formula & space group & case & theory & remark & result & measured \\
\hline
dolomite-type SrSn(BO$_{3}$)$_{2}$(01$\bar{1}$2) surface & - & a half-occupied layer of O termination above B, O, a half-occupied layer of O and SrSn, from the bulk band edges & HSE06 & - & ionization energy 8.65 eV & - \\
C15 HfFe$_{2}$(111) surface & Fd$\bar{3}$m, #227 & 3 Fe termination above Hf & r2SCAN & - & WF 4.35 eV & - \\
wurtz-stannite Cu$_{2}$CdSiSe$_{4}$ & - & Cd vacancy (V$_{Cd}$) & r²SCAN with HSE06 band edges & further charges may be stable & (−/2−) thermodynamic transition level above the valence band edge 0.30 eV; (−/2−) thermodynamic transition level below the conduction band edge 1.27 eV & - \\
Sr4Ga(CN2)N3 & P21/c & - & r2SCAN & - & E_above_hull 0.0 meV/atom; crystal binding energy relative to isolated atoms 4.66 eV per atom; density 4.52 g cm⁻³ & Sr4Ga(CN2)N3 (monoclinic): density = 4.532 g/cm³ (150 K, calculated from X-ray cell) \\
SrZr(PO4)2 & P-1 & Li on Sr's site & DD-RSH-CAM & further charges may be stable & acceptor ionization energy (0/−) 2.44 eV; (0/−) thermodynamic transition level below the conduction band edge 5.98 eV & - \\
Y$_{5}$Ge$_{4}$(100) surface & Cmce, #64 & Ge termination above 2 Y & r2SCAN & - & E$_{surf}$ 1.10 J m⁻² & - \\
Ta$_{0.222}$Nb$_{0.778}$Ge$_{2}$ & P6$_{2}$22, #180 & random mixed crystal & r2SCAN & - & avg. NN spacing (Ta–Ge) 2.80 Å; avg. NN spacing (Nb–Ge) 2.80 Å & - \\
orthorhombic BaSi$_{2}$(010) surface & - & Si termination above Ba$_{2}$Si$_{2}$, from the bulk band edges & HSE06 & - & ionization energy 4.10 eV & - \\
Mg$_{4}$RhPd(100) surface & P4/mmm, #123 & Mg$_{2}$Pd termination above Mg$_{2}$Rh & r2SCAN & - & WF 3.55 eV & - \\
KSrF$_{3}$ & Pmmn, #59 & F vacancy (V$_{F}$), Wyckoff site 2b, x = 0.25, y = 0.75, z = 0.09 & r²SCAN with HSE06 band edges & By its imaginary polar vibration the perfect crystal would distort at 0 K, and these numbers are for the undistorted form & emission FWHM at room temperature for hole capture in charge state 0 0.69 eV & - \\
Ba$_{4}$PtTi$_{2}$O$_{10}$ & Cmce, #64 & Pt-on-Ba antisite defect (Pt$_{Ba}$), Wyckoff position 8f (0, 0.23, 0.1) & DD-RSH-CAM & - & (+/0) thermodynamic transition level above the valence band edge 1.66 eV; donor ionization energy (+/0) 3.50 eV; (0/2−) thermodynamic transition level above the valence band edge 3.14 eV; (0/2−) thermodynamic transition level below the conduction band edge 2.01 eV & - \\
Li$_{2}$NbF$_{6}$ & P$\bar{3}$1m, #162 & neutral Li vacancy (V$_{Li}$), Li-rich chemical potentials & r2SCAN & - & formation energy before relaxation 3.30 eV & - \\